First-principles data

With anisotropic Eliashberg theory in r2SCAN, we obtain for In4As3S (I-42m) an anisotropic Eliashberg Tc with the r2SCAN functional (incl. SOC correction, if any) of 0.4 K.